Formula; Case; Functional; Remark; A_iso(⁶⁹Ga) [MHz]; ⁶⁹Ga anisotropic hyperfine parameter b (A∥ = a + 2b) [MHz]
wurtzite gallium nitride; (Sn_{Ga} + Vac_{Ga}) complex, charge +1, spin 3/2, about Cs symmetry, nucleus: Ga with 4 N at 1.93 to 1.95 Å, 1.93 Å from the atom with the most spin, mean of 2 alike, the higher in isotropic coupling's size of 2 such; r2SCAN on HSE06 geometries; "the ground state is unsure; the isotropic part lacks core polarization; in a test radical the isotropic part was over 25% off the all-electron value"; -36.1; -0.23
β-gallium oxide; (Vac_{O} + Vac_{O}) complex, charge +1, spin 1/2, on the O site with 3 Ga at a mean 1.91 Å and the O site with 3 Ga at a mean 1.87 Å, about C1 symmetry, nucleus: Ga with 5 O at 1.90 to 2.03 Å, 3.42 Å from the atom with the most spin; r2SCAN on HSE06 geometries; "this charge is never the stable one; the isotropic part lacks core polarization; in a test radical the isotropic part was over 25% off the all-electron value"; 52.7; 5.02